Computed values

Calculations on SrHgS₂O₈ (space group #148) with HSE06 (remark: doubtful: it includes the strain energy of another functional's geometry) yield a heat of formation of -1.73 eV atom⁻¹.
With r2SCAN, we obtain for NbAg7 (space group Fm-3m) a heat of formation of 0.35 eV atom⁻¹.
Calculations on C₆H₁₈Si₂Se (space group #15) with r²SCAN+D3(BJ) yield a heat of formation of -0.28 eV atom⁻¹.
With PBEsol, we obtain for Fe₃Ir₄Si (space group #139) a heat of formation of -0.19 eV atom⁻¹.
With PBEsol, we obtain for LiRhSe₂ (space group #166) a heat of formation of -0.68 eV atom⁻¹.
Calculations on KAgH₃ (space group #139) with SCAN (remark: doubtful: it includes the strain energy of another functional's geometry) yield a heat of formation of -0.06 eV atom⁻¹.
Calculations on ScInSe₂ (space group #160) with vdW-DF (remark: doubtful: it includes the strain energy of another functional's geometry) yield a heat of formation of -1.30 eV atom⁻¹.
With AM05, we obtain for Mg₂ZrTiN₄ (space group #10) (remark: doubtful: it includes the strain energy of another functional's geometry) a heat of formation of -1.55 eV atom⁻¹.
Calculations on Cs₂RbNbOF₅ (space group #107) with SCAN+rVV10 (remark: doubtful: it includes the strain energy of another functional's geometry) yield a heat of formation of -3.07 eV atom⁻¹.
Calculations on Ir₁₂Co₂Ni (space group #87) with PET-OMat-S (machine-learned potential) yield a heat of formation of 0.00 eV atom⁻¹.
With r2SCAN, we obtain for In3SiSn4 (space group Cmmm) a heat of formation of 0.24 eV atom⁻¹.
Calculations on YCuTe₂ (space group #12) with r2SCAN yield a heat of formation of -1.08 eV atom⁻¹.
With r²SCAN-L, we obtain for Pd₂Ge (space group #194) a heat of formation of -0.32 eV atom⁻¹.
Calculations on Pb₄Sn₂S₃Se₃ (space group #8) with r2SCAN yield a heat of formation of -0.59 eV atom⁻¹.
With r²SCAN+SOC, we obtain for In5AlAs4Sb2 (space group P3m1) a heat of formation of -0.33 eV atom⁻¹.
With RPA@r²SCAN, we obtain for TlHO (space group #2) (remark: doubtful: it includes the strain energy of another functional's geometry) a heat of formation of -0.29 eV atom⁻¹. When TlHO (phase not stated) is measured, the formation enthalpy is -57.44 kcal/mol, or -0.8303 eV/atom (298 K).
Calculations on C7H7BrN2O (space group P-1) with HSE06+D3(BJ) (remark: doubtful: it includes the strain energy of another functional's geometry) yield a heat of formation of -0.24 eV atom⁻¹.
With HSE06, we obtain for Ba2Mg4Cu2ZnCd (space group P4mm) a heat of formation of -0.11 eV atom⁻¹.
Calculations on Zn₂AgS₄ (space group #227) with TM (remark: doubtful: it includes the strain energy of another functional's geometry) yield a heat of formation of -0.10 eV atom⁻¹.
Calculations on AgIn₂Bi (space group #160) with r2SCAN yield a heat of formation of 0.05 eV atom⁻¹.
With r2SCAN, we obtain for RaCrS₂ (space group #129) a heat of formation of -1.62 eV atom⁻¹.
With HSE06, we obtain for TaZnAl₂ (space group #123) a heat of formation of -0.20 eV atom⁻¹.
Calculations on W₂MnRu₃ (space group #123) with PBEsol (remark: not the ground state) yield a heat of formation of 0.08 eV atom⁻¹.
With RPA@r²SCAN, we obtain for CaAu₂Si₂ (space group #139) a heat of formation of -0.39 eV atom⁻¹.